Computed values

We ran r²SCAN+rVV10 on the reaction As(CH3)3(g) → As(CH3)2* + CH3* (dissociative adsorption; As(CH3)2 goes to the As atom and CH3 to the In atom) at two bonded surface atoms (bare In and bare As) on clean InAs(110) (1.57 nm² cell) and found that its TS distance between the two As atoms that become bonded is 3.38 Å, its R(C-In) in the transition-state geometry, new bond is 2.25 Å, its d(As–C) at the TS (bond cleaved) is 3.05 Å and its lower bound on the magnitude of the imaginary frequency at the transition state is 107 cm⁻¹.
We ran r²SCAN+rVV10 + transition-state theory with a kT/h prefactor on an S vacancy near the interface between amorphous SiO2 and monolayer MoS2, SiO2 on top (1.5 Å into the monolayer MoS2 from interface 2, total charge +1, reaction: H in the S vacancy → the vacancy + H on a nearby anion) (remark: one path at one site in one model; may include a change elsewhere in the stack; not checked against measurements) and found that its log10 of the zero-point-energy-corrected forward reaction frequency in Hz (s⁻¹) at 125 °C is -8.4, its log10 of the zero-point-energy-corrected forward reaction frequency in Hz (s⁻¹) at 400 °C is 0.5, its decadic logarithm of the ZPVE-corrected rate constant of the reverse reaction in s⁻¹ at 125 °C is 1.8 and its decadic logarithm of the ZPVE-corrected rate constant of the reverse reaction in s⁻¹ at 400 °C is 6.5.
When an O atom (bonded to 3 In; 2.04 Å from the defect) at interstitial H (charge +1; as a hydroxyl; nearest metals In at 2.5 Å, In at 2.5 Å, In at 2.8 Å, In at 3.0 Å and In at 3.3 Å) in non-crystalline In–Ga–Zn oxide with [In]:[Ga]:[Zn] = 4:1:1 is calculated with LAK on r²SCAN geometries (remark: such values missed their lab check; a learned potential made the glass), the ¹⁷O NMR quadrupolar coupling parameter C_Q is 4.47 MHz.
When an isolated Zn atom on 2×1-reconstructed Si(100) with each dimer atom capped by one Cl is calculated with r²SCAN+rVV10, the nearest-neighbour distance to Cl at the saddle point for the most facile hop is 3.13 Å, the zTS − z_top(clean) for the lowest-barrier hop is 0.71 Å, the Bader charge at the saddle point of the lowest-barrier hop is 0.14 e and the abs(μ_spin) on the adatom (Hirshfeld, easiest-hop saddle) is 0.00 μ_B.
We ran GGA-PBEsol on the band of the Ga-O stretch of OH bonded to Ga (one mode per cell) at the reacting site before the step O-H* + Si2Cl6 → O-Si(SiCl3)Cl2* + HCl (SiCl3 = trichlorosilyl) on a-InGaZnO4 (6.9 OH/nm²) (1.2 nm² cell) (remark: not checked against measurements; one small patch, and a learned potential made the glass; rough, from few k-points) and found that its total in-plane IR intensity per cell (both components added) is 71 km/mol.
When La incorporated on the Mg sublattice in ordered Mg0.25Zn0.75Se (space group No. 215) (an ordered alloy) is calculated with r²SCAN, the Bader charge of the La atom in charge state +1 is 1.84 e.
When titanium-doped o-Hf0.25Zr0.75O2 (Pbcn), dopant content 3.12% of cation sites (stress-free, one quasi-random Zr24Hf7TiO64 cell) is calculated with r²SCAN (remark: not checked against measurements), the short lattice constant of the pseudocubic cell is 4.960 Å, the middle pseudocubic lattice parameter is 5.217 Å and the longest edge of the pseudocubic cell is 5.716 Å.
We ran r²SCAN+rVV10 on a gain peak (mostly the umbrella of CH3 bonded to C) in the infrared difference spectrum (after less before, reacting groups only, field normal to the surface, 20 cm-1 line width) of the step Ru(dmbd)(CO)3 → Ru(dmbd)(CO)2* + CO (dmbd = 2,3-dimethylbutadiene) on hydroxylated α-Al2O3(0001) surface with 15.3 bridging OH groups per nm² (1.4 nm² cell) (remark: not checked against measurements; the product may have lower forms) and found that its height-matched single-line IR intensity gained per simulation cell is 4.6 km/mol.
We ran ωB97M-V//r²SCAN+rVV10 on the etch reaction CaO(s) + 2 HCl(g) + NH3(g) → CaCl2(NH3)(g) + H2O(g) of bulk CaO (space group Fm-3m) (remark: only r2SCAN+rVV10 has a lab check's verdict) and found that its total reaction energy per atom removed is -0.15 eV.
When a slab of Pca2_1 Hf0.5Zr0.5O2(111) in contact on both sides with the (111) surface of short-circuited rhodium electrodes (6 cation planes thick, ordered alloy, fcc Rh strained to fit the film, abrupt single-domain model, polarization counted from cubic fluorite, polarized from bottom to top, with one O vacancy just above cation plane 4 from the bottom (by its place in the cubic fluorite), on a site that is threefold in the bulk, one per 45 Å², neutral cell) is calculated with PBEsol with a finer k-mesh on r²SCAN+rVV10 geometries (remark: not checked against measurements; includes a local reversal of the film's polarization; the defect may be spread over several sites; includes a change in the film far from the defect; includes a slide or shear of the stack; includes the electrode's rearranging), the E_f(vacancy) (vs. O2 at 0 K, uncorrected) is 4.47 eV.
When a pair made of antisite Si on the Hf sublattice and antisite Si on the Hf sublattice in HfSiO4 (space group No. 141) (charge +3, C1 symmetry, local vibrational mode: the highest of 4 found about its light atoms, in a phonon gap) is calculated with r²SCAN (remark: further local modes may be missing), the kinetic energy distribution (KED) fraction for the more strongly contributing of 2 O atoms located 1.60 Å from the defect Si is 0.19, the fraction of the mode's kinetic energy on a nearby Si atom (larger contribution of 2 such atoms) is 0.17, the kinetic energy distribution (KED) fraction for one of the two Si atoms in the defect is 0.12, the normalized kinetic energy distribution (KED) weight in the mode for a neighboring O atom 1.72 Å away from the defect's Si is 0.10, the E_kin(atom)/E_kin(mode) for the other of the two Si atoms in the defect is 0.06 and the normalized kinetic energy distribution (KED) weight in the mode for a neighboring O atom 1.64 Å away from the defect's Si is 0.05.
When the transition state for the oxidative addition reaction RhCl(PF3) + HF → RhHClF(PF3) in the gas phase (singlet path) is calculated with ωB97X-D3(BJ), the breaking fluorine–hydrogen bond distance is 1.35 Å, the Mayer bond order for the F-H bond being cleaved is 0.31, the d(Rh–F) of the forming bond is 2.04 Å, the MBO of the forming Rh–F bond is 0.45, the d(Rh–H) of the forming bond is 1.56 Å and the MBO of the forming Rh–H bond is 0.65.
When randomly placed Ta atoms on Zr sites in ZrN (space group Fm-3m) (12.0 per 100 lattice sites, or 24% of the Zr sites, atoms at rest, averaged over directions) is calculated with PBEsol + Kubo-Greenwood (remark: spin-orbit coupling, which is left out, could raise it), the electrical resistivity in the T → 0 limit is 7.1 micro-ohm cm and the concentration-normalised residual resistivity of the defects is 0.59 μΩ cm per % of sites.
When Ru diffusing by the vacancy mechanism in TaB2 (space group No. 191) (on Ta's site, paired with a vacancy of Ta) is calculated with optB86b-vdW on r²SCAN geometries (remark: not checked against measurements), the impurity–vacancy binding energy (positive if attractive) is -0.03 eV.
When the etch step (*Ge)2(*GeH)Si(OH) + H2O(g) → (*Ge)2Si(OH)2 + *GeH2 (H2O breaking the Si-Ge dimer bond) on OH/H-terminated Si0.5Ge0.5(100) (OH on Si and H on Ge in each dimer, alternating sides of the row) (at the Si that starts bonded to O at 1.66, Ge at 2.39, Ge at 2.39 and Ge at 2.46 Å, whose 2.46 Å bond breaks, 1.22 nm² cell) is calculated with r²SCAN+rVV10 (remark: one random arrangement of the alloy; so low a frequency is only rough), the transition-state imaginary frequency ν‡ (lower limit) is 190 cm⁻¹.
We ran rev-vdW-DF2 on the elementary step CHCHC* → CHCC* + H* on the Si-terminated ZrSi2(021) surface, axes c < a < b (remark: a much lower path may exist) and found that its dTS(C-H), breaking bond is 1.38 Å, its magnitude of the imaginary vibrational wavenumber at the saddle point, slab kept rigid is 783 cm⁻¹, its net charge on the adsorbate at the saddle point (Bader partitioning) is -2.41 e and its change in forward activation energy on including zero-point energy is -0.18 eV.